First-principles data

HSE06 run on MgLaAg2Cu2 (P-3m1) finished: bulk modulus B0 = 66 GPa
PBEsol+DMFT run on RhGaS (Pmn2_1) finished: theoretical band gap Eg = 0.4 eV
LDA run on YNiC2 (Amm2) finished: density of electronic states g(E) within roughly 0.2 eV on either side of the Fermi level = 0.312 states/eV per atom, average Fermi velocity = 3.537 10⁵ m/s
TM run on BaCaAuP (F-43m) finished: theoretical smallest valence-to-conduction band gap at the same k-point = 0.891 eV
HSE06 run on NiAs-type TiSe (P63/mmc), +2% biaxial strain in the (11-20) plane (remark: doubtful) finished: average Fermi velocity = 3.359 10⁵ m/s
LDA run on Au2B (P6_3/mmc) finished: ΔHf = 0.5 eV per atom
r2SCAN run on SnPbGe4S2Te4 (Cm), +1.5% biaxial strain in the (001) plane (remark: without LO-TO splitting) finished: maximum zone-center phonon frequency (no LO-TO splitting) = 221 cm⁻¹
PET-OMAD-S (machine-learned potential) run on Pt5Al (Cmmm) (remark: without LO-TO splitting) finished: maximum zone-center phonon frequency (no LO-TO splitting) = 256 cm⁻¹
PBEsol run on LaTaSi (P4/nmm) finished: ΔHf = -0.5 eV per atom
r2SCAN run on Ag6TeO6 (R-3) finished: hole effective mass mh* harmonically averaged over directions = 1.430 m_e
r2SCAN run on MoPtAl2 (P4/mmm) finished: ΔHf = -0.6 eV per atom
LDA run on Ga3AlAs3P (R3m) finished: theoretical band gap Eg = 0.7 eV
MACE-MPA-0 (machine-learned potential) run on Ag2ZnPbTe4 (I-42m), 2 GPa finished: lowest q = 0 optical phonon frequency ν_opt (minus sign if imaginary) = 21.63 cm⁻¹
B3LYP run on MgCd2Zn3Se6 (P3m1) finished: theoretical band gap Eg = 2.0 eV
r2SCAN run on LaNi2As2 (I4/mmm) finished: density of electronic states g(E) within roughly 0.2 eV on either side of the Fermi level = 0.495 states/eV per atom
HISS run on ZrNbAs (I4/mmm) (remark: without LO-TO splitting) finished: maximum zone-center phonon frequency (no LO-TO splitting) = 301 cm⁻¹
HSE06 run on Nb2Al3 (Fdd2) finished: density of electronic states g(E) within roughly 0.2 eV on either side of the Fermi level = 0.453 states/eV per atom
PBEsol run on Hf2Ti3NbN6 (P-6m2) finished: bulk modulus B0 = 291 GPa
SCAN run on ScAg5 (P4/mmm) finished: density of electronic states g(E) within roughly 0.2 eV on either side of the Fermi level = 0.389 states/eV per atom
r2SCAN run on NbW5 (P-3m1) finished: crystal density = 17.30 g/cm^3, mean nearest-neighbour (NN) spacing = 2.751 Å, lattice constant a = 4.508 Å, lattice parameter c = 5.520 Å, average of the 8 shortest interatomic distances from the Nb site = 2.763 Å
PET-MAD-S 1.6+D3(BJ) (machine-learned potential) run on LiNbIrIn (F-43m) finished: lowest q = 0 optical phonon frequency ν_opt (minus sign if imaginary) = 172.0 cm⁻¹, average κL at 300 K = 8.099 W/mK, mean phonon thermal conductivity κph at 300 K, excluding phonon-isotope scattering = 8.127 W/mK
r2SCAN run on VAu3 (I4/mmm) (remark: not the ground state) finished: crystal density = 15.73 g/cm^3, mean nearest-neighbour (NN) spacing = 2.864 Å, lattice constant a = 4.133 Å, lattice parameter c = 7.931 Å, average of the 12 shortest interatomic distances from the Au site = 2.883 Å
HSE12s run on B2AsSb (R3m), +3% uniaxial strain along [1-100] finished: theoretical band gap Eg = 1.0 eV
SevenNet-l3i5 (machine-learned potential) run on YPd7 (Fm-3m) finished: lowest q = 0 optical phonon frequency ν_opt (minus sign if imaginary) = 82.23 cm⁻¹